Q: What does r2SCAN+rVV10 give for polar orthorhombic (Pca21) HfO2 with Mg on 3.12% of the cation sites and compensating vacancies on 1.56% of the O sites ((001) film at +2% biaxial strain, one quasi-random Hf31MgO63 cell, uniform polarization reversal with the polar and spacer layers swapping roles)?
A: The average anion displacement relative to the cations is 0.509 Å and the Z* of an anion averaged over its travel is -1.87 e.

Q: What does r2SCAN+rVV10//rev-vdW-DF2 give for the decomposition of NbBr₅* to NbBr₄* + Br* over silicon-terminated NbSi₂(10-12) with preadsorbed niobium (16.9 atoms/nm²) (1.53 nm² cell) (remark: the same calculation in rev-vdW-DF2 missed its lab check on clean surfaces' barriers; the surface itself rearranges; counts from the reactant's rearranged layer; the layer is metastable; only an estimate, as no saddle converged; the top lies below the separated reactants or products)?
A: The transition-state energy referenced to the vapor-phase reactant is -7.41 eV.

Q: What does LC-ωPBE-D3(BJ)/SMD//B3LYP-D4 give for the aqueous cleavage of the Si-N bond of Si(OSiH3)3-NHSiH3 (a cluster model of silicon oxynitride) by F⁻ with NH4⁺ (3 further explicit waters, etchant at 1 mol/L, its parts already together, associative path) (remark: this method missed its lab check)?
A: The Gibbs free energy of the reactant complex relative to the separated reactants at 25 °C is 33.1 kJ/mol, the ΔG of TS1 for Si-F bond formation at 25 °C with respect to the separate reactants is 45.9 kJ/mol, the G(first intermediate, adduct) − G(separated reactants) at 25 °C is 24.7 kJ/mol, the G_rel of the 2nd TS (H transfer, 25 °C, reference: reactants at infinite separation) is 53.1 kJ/mol, the G(INT2, adduct) − G(separated reactants) at 25 °C is 28.3 kJ/mol and the Gibbs energy ΔG of the Si–N bond-breaking transition state TS3 at 25 °C referenced to infinitely separated reactants is 53.0 kJ/mol.

Q: What does r2SCAN give for the oxygen–boron complex (Oᵢ–B_Si) in 4H-silicon carbide [P6₃mc, No. 186] (4H polytype, charge -1, Cs symmetry, local vibrational mode: the 3rd highest of 5) (remark: may lie within the host's longitudinal optical band)?
A: The angle of the mode eigenvector to the crystallographic c axis at the defect's boron atom is 88 °.

Task: estimate the harmonic transition-state theory on r2SCAN+rVV10//rev-vdW-DF2 result for the formation of CH₃O* and H* from CH₃OH* on the Rh(211) slab with EtCp preadsorbed at a surface density of 1.7 nm⁻² (1.78 nm² cell) (remark: the same calculation in rev-vdW-DF2 missed its lab check on clean surfaces' barriers; any barrier to entering the layer is left out; the slab's lower magnetic state isn't used).
Answer: log10 of the unblocked reaction probability per gas-surface encounter at 300 °C (no blocking by the layer) -0.1

Task: estimate the rev-vdW-DF2 result for an ordered monolayer of the thiol C11H24OS (R-SH → RS* + H*, R = 11-hydroxyundecyl, H* on a surface anion) on clean rutile TiO₂ (110) surface (5.23 molecules per nm², 2 per cell) (remark: sensitive to the slab's thickness; not every molecule is bonded to the surface; protons moved, so the layer isn't quite the equation's product).
Answer: total number of gauche linkages in the tails 0 per cell, average number of bonds formed with the substrate 0.5 per molecule and bond length between the molecule's anchoring S atom and the substrate Ti 2.39 Å

Q: What does transition-state theory on RPBE//r2SCAN+rVV10 give for the reaction C2H5* + H* → C2H6(g) (recombinative desorption) at two bonded surface atoms (Ga-C2H5 and As-H) on otherwise unpassivated GaAs(110) surface (1.35 nm² cell) (remark: r2SCAN+rVV10 missed its lab check on barriers; a higher saddle may lie on the way)?
A: The log10 of the rate constant in s⁻¹ at 400 °C is 2.6, the log10 of the rate constant in s⁻¹ at 550 °C is 4.5 and the log10 of the rate constant in s⁻¹ at 700 °C is 5.8.

Task: estimate the r2SCAN+rVV10 result for (0001)-oriented wurtzite AlN between short-circuited titanium-terminated TiN(111) electrodes (8 cation planes thick, rock-salt TiN strained to fit the film, abrupt single-domain model, with 1 N added for each outermost cation at its top interface, polarized toward the top interface, at the interface that the polarization points toward) (remark: not checked against measurements).
Answer: areal number density of film N to electrode Ti contacts 36.0 per nm², shortest contact distance between film N and electrode Ti atoms 2.03 Å, average N–Ti contact length (N in the film, Ti in the electrode) 2.03 Å, areal number density of film Al to electrode Ti contacts 36.0 per nm², shortest contact distance between film Al and electrode Ti atoms 3.36 Å and average Al–Ti contact length (Al in the film, Ti in the electrode) 3.37 Å